Within r2SCAN and r2SCAN+rVV10, SrAu2S2 [I4_1/amd, No. 141] is found to have a highest polar longitudinal frequency of 372 cm-1. Within PBEsol+U, CaV2O5 [Pmmn] is found to have a highest polar longitudinal frequency of 997 cm-1.